First-principles data

Formula; Space group; Case; Method; Result
Zr5GeSb3; P6_3/mcm; -; DFT-PBE; "density 7.74 g/cm³; energy above competing phases -62 meV/atom; cohesive energy 5.56 eV/atom; states at Fermi level 0.52 per eV per atom"
SrSiF6; F-43m; -; DFT-PBE; "density 3.31 g/cm³; energy above competing phases 21 meV/atom; cohesive energy 5.10 eV/atom"
LuCs3Br6; R-3c; -; DFT-r2SCAN; "density 3.91 g/cm³; energy above competing phases 9 meV/atom; cohesive energy 3.55 eV/atom"
WNbCr2O8; Cm; -; DFT-r2SCAN; "density 5.70 g/cm³; cohesive energy 6.14 eV/atom"
BiCd2I7; R-3; -; r2SCAN+rVV10; "density 4.94 g/cm³; energy above competing phases 139 meV/atom; cohesive energy 2.03 eV/atom"
Cs2Mg(TeO3)2; R-3m; -; DFT-r2SCAN; "density 5.09 g/cm³; energy above competing phases 37 meV/atom; cohesive energy 3.95 eV/atom"
CaBeB2C; Pnma; -; DFT-r2SCAN; "density 2.75 g/cm³; energy above competing phases 23 meV/atom; cohesive energy 5.52 eV/atom"
FeLaSi; P4/nmm; no spin; r2SCAN+rVV10; "density 6.26 g/cm³; cohesive energy 5.09 eV/atom; states at Fermi level 0.97 per eV per atom"